{"formula": "AsTe3Y4", "sg": "I4/mmm", "case": "(100) face, 6.0 Å thick", "xc": "DFT (PBEsol)", "WF [eV]": 3.35}
{"formula": "MnAgZn", "sg": "P4/nmm", "case": "(100) surface, 6.9 Å film", "xc": "r2SCAN meta-GGA", "remark": "doubtful", "WF [eV]": 3.97}
{"formula": "Mo2Si6W", "sg": "Fmmm", "case": "(010) face, 7.8 Å thick", "xc": "HSE06 hybrid DFT", "WF [eV]": 4.54}
{"formula": "Hf2Ru", "sg": "P4/mmm", "case": "(110) face, 6.8 Å thick", "xc": "HISS", "WF [eV]": 4.20}